Crystal; Space group; System; Functional; Mean outward NN displacement Δr around the defect [angstrom]; Maximum host-atom displacement [angstrom]
Ti2Cu3Al3; Pmmm; neutral aluminum monovacancy (V_Al) (site 2 of 3), 32-atom cell; r²SCAN; -0.012; 0.197
Sc2Zn3Al; P63/mmc; neutral antisite aluminum on the scandium sublattice (Al_Sc), 36-atom cell; r²SCAN; 0.000; 0.107
Sb6Se4Te5; P-1; neutral selenium monovacancy (V_Se) (6-fold site), 30-atom cell; r2SCAN+D3(BJ); -0.150; 0.669
ZrNb3N4; P-6m2; neutral niobium monovacancy (V_Nb) (site 1 of 2), 32-atom cell; r²SCAN; 0.068; 0.087
Hf2ZrTiS8; P3m1; neutral sulfur monovacancy (V_S) (site 8 of 8), 36-atom cell; r2SCAN+D3(BJ); 0.307; 0.322
Rb2LiLuCl6; Fm-3m; neutral chlorine monovacancy (V_Cl), 40-atom cell; GGA-PBEsol; -0.011; 0.076
BeZn3SeTe3; Cm; neutral Se vacancy, 32-atom cell; HSE; 0.067; 1.042
Co3Zn; P4/mmm; neutral Co vacancy (next to 8 Co and 4 Zn), 32-atom cell; GGA-PBEsol; -0.011; 0.032